HSE06 predicts that the (100) surface of ScPt2Si2 (P4/nmm) (5.8 Å film) (remark: doubtful: it includes the strain energy of another functional's geometry) has an E_surf of 1.69 J/m².

r²SCAN+SOC gives Hf2RuSi2(1 0 0) surface (#127) (slab thickness = 15.6 Å) (remark: doubtful: it includes the strain energy of another functional's geometry) an E_surf of 2.46 J/m².

mBEEF predicts that Al6IrSi2(10-10) surface (#189) (slab thickness = 17.3 Å) (remark: doubtful: it includes the strain energy of another functional's geometry) has an E_surf of 0.83 J/m².

SevenNet-0 (machine-learned potential) predicts that the (10-10) surface of V2FePt6 (P-62m) (12.7 Å film) (remark: not the ground state) has an E_surf of 1.51 J/m².

PBEsol gives AlTi2(10-10) surface (#189) (slab thickness = 13.0 Å) an E_surf of 1.91 J/m².

r2SCAN predicts that AlLaZn(1 1 0) surface (#12) (slab thickness = 7.9 Å) has an E_surf of 1.37 J/m².

PET-OMat-S (machine-learned potential) gives Cu6NiPt5(0 0 1) surface (#71) (slab thickness = 17.1 Å) an E_surf of 1.71 J/m².

r2SCAN gives OTi2Zn(0 0 1) surface (#63) (slab thickness = 6.2 Å) an E_surf of 1.58 J/m².

MS-PBEl gives CNb2Sb(11-20) surface (#166) (slab thickness = 8.2 Å) (remark: doubtful: it includes the strain energy of another functional's geometry) an E_surf of 1.97 J/m².

r2SCAN gives Co4Pd3(1 0 0) surface (#71) (slab thickness = 6.5 Å) (remark: doubtful: it includes the strain energy of another functional's geometry) an E_surf of 1.87 J/m².

PBEsol predicts that Ni5Pt6Si(0 1 0) surface (#65) (slab thickness = 17.3 Å) has an E_surf of 2.43 J/m².

r²SCAN+D3(BJ) predicts that the (010) surface of Hg3STe2 (Cmc21) (3.8 Å film) has an E_surf of 0.22 J/m².